{"compound": "zincite (zinc oxide)", "system": "Mg substitutional on Zn next to a vacancy on the Zn sublattice, charge 0, spin 1, about C1 symmetry, nucleus: Zn with 4 O at 1.94 to 2.01 Å, 2.01 Å from the atom with the most spin", "method": "HSE06", "⁶⁷Zn quadrupolar coupling constant C_Q [MHz]": 17.7, "quadrupole asymmetry parameter": 0.32, "Voronoi spin population of the atom [electrons]": 0.005, "spin-up minus spin-down s occupation in the atom's PAW sphere [electrons]": -0.005, "p-projected spin magnetization within the atom's PAW sphere [electrons]": -0.006, "d-projected spin magnetization within the atom's PAW sphere [electrons]": 0.016}